Calculated properties

1. SrMg2Bi2 [P-3m1], temperature: 300: HSE06 largest principal value of the lattice thermal conductivity tensor at 300 K (HSE06, phonon BTE) 4.75 W/m·K, κ_L,avg (300 K, isotopically pure, BTE, HSE06) 4.71 W/m·K, proportion of heat-carrying phonon scattering due to 4-phonon interactions at 300 K (Peierls-Boltzmann equation, HSE06 hybrid functional) 12.6 %, phonon mean free path at which the normalized cumulative κ_L reaches 0.5 (BTE with HSE06, T = 300 K) 33.9 nm, 300 K lattice thermal conductivity (LTC) along a from the Peierls–Boltzmann equation using HSE06 4.75 W/m·K, κ_lat along the b axis at 300 K from the phonon Boltzmann equation in HSE06 4.75 W/m·K
2. AlSiCN [P3m1]: an optimally tuned hybrid calculated band gap 4.90 eV
3. ScNb₂O₆ (scandium niobium oxide) [P2₁/c, monoclinic]: DD-r²SCANH with spin-orbit coupling calculated band gap 1.76 eV
4. cubic barium titanium oxide [Pm3̄m, cubic]: r²SCAN0, of the electrons alone, at long wavelengths refractive index anisotropy (Δn) 0.000, refractive index (RI) 2.261 [experimental value: refractive index = 2.4 (cubic, single crystal, approximate, above Curie point, interferometry); BaTiO3 (P4mm): size of the birefringence = 0.097 (single crystal, at 450 nm)]
5. Li3Zn2SbO6 [C2/m]: HSE06 formation energy from the elements -1.75 eV/atom
6. RhAuBi4 [P21/c]: r²SCAN+rVV10, for the best-conducting or the mean polarisation (remark: above a zero of ε1 at 0.66 eV that is too damped to count) lowest plasmon energy for the most conductive or the average polarisation 14.33 eV
7. HgCd₂S₃ (mercury cadmium sulfide) [Cc, monoclinic]: perturbation theory for the dielectric response (r²SCAN) clamped-ion dielectric constant ε_∞ for polaron modeling 6.54
8. Ba8AgGa2 [C2/m]: r²SCAN+rVV10 formation energy from the elements -0.15 eV/atom
9. margarosanite (PbCa₂Si₃O₉): HSE06 calculated smallest valence-to-conduction band separation at the same k-point 5.78 eV, bandgap calculated with spin–orbit coupling (SOC) 5.44 eV
10. Li-Pt compound Li₂Pt [P6/mmm, hexagonal], (213̄0) face: r²SCAN surface energy γ 0.89 J/m²
11. InAgGeSe₄ [I4̄, tetragonal]: r²SCAN+rVV10 shear modulus 18 GPa, tensile modulus 47 GPa
12. Ti-Mo-Au compound Ti₂MoAu [P4/mmm, tetragonal]: the Boltzmann equation for a metal (on r²SCAN's electron-phonon coupling, with PBEsol's spin-orbit correction) electron MFP at 300 K (r²SCAN, incl. SOC correction if any) 3.6 nm, r2SCAN electron-phonon resistivity at 300 K, SOC-corrected where applicable 35.74 micro-ohm cm, electrical resistivity of a square nanowire 8 nm wide at 300 K (r2SCAN, with any SOC correction) 44.0 micro-ohm cm, electron Drude lifetime τ_D at T = 300 K from r2SCAN, with spin–orbit correction if any 8.2 fs, ratio of worst-direction to best-direction resistivity in r2SCAN, after any SOC correction 1.03, phonon-limited resistivity at 300 K along the most conductive direction (r2SCAN, with any spin-orbit correction) 35.34 micro-ohm cm
13. In₃AgAs₂S₂ [P4̄m2, tetragonal]: Slack's formula on r²SCAN+rVV10's elastic constants Slack-model lattice thermal conductivity κ_L at 300 K 1.3 W/m·K
14. Mg-Ag-In compound MgAg₃In₃ [R3̄, rhombohedral], (21̄1̄3) face: r²SCAN electron work function 4.10 eV
15. SnSb₄Se₅S₂ [P3̄m1, trigonal]: r²SCAN+rVV10 ρ 5.61 g/cm^3, cohesive energy 3.16 eV/atom
16. Gd₄Mo₄O₁₁ (gadolinium molybdenum oxide) [Pbam, orthorhombic]: r²SCAN formation energy from the elements -2.89 eV/atom
17. Li2SnTeO6 [Pnn2]: HSEsol formation energy from the elements -1.69 eV/atom
18. SrPb₂SnTe₄ (strontium lead tin telluride) [P4/mmm, tetragonal]: HSE06 calculated band gap 1.04 eV
19. Ho₂Al₂Ge₃ (holmium aluminum germanide) [C2/m, monoclinic]: r²SCAN (remark: 4f moments left out) magnetic moment per atom 0.00 μB/atom
20. CaMo₂O₄ (calcium molybdenum oxide) [Fd3̄m, cubic]: r²SCAN+U MFP above which phonons contribute half of κ_L at 300 K from the Boltzmann transport equation with r²SCAN+U 61.2 nm, Γ_4ph/Γ_total of heat-carrying phonons at 300 K (r2SCAN+U, BTE) 13.0 %
21. Fe-Co compound Fe₆Co [R3̄m, rhombohedral]: r²SCAN atomic volume 11.5 Å^3/atom
22. Ba-Rh-Cu compound BaRhCu₂ [R3m, rhombohedral]: r²SCAN phonon-limited resistivity at 300 K along the most conductive direction (r2SCAN, with any spin-orbit correction) 8.92 micro-ohm cm
23. lithium nickel vanadate [P4₃22, tetragonal]: r²SCAN+U (remark: the magnetic order is undecided) largest atomic magnetic moment 1.67 Bohr magnetons, volume magnetization μ_0M 0.34 T, lowest energy among non-FM spin configurations, referenced to FM 0.0 meV per magnetic atom
24. La₂SnSi₂ (lanthanum tin silicide) [P4/mbm, tetragonal]: r²SCAN+rVV10 formation energy from the elements -0.78 eV/atom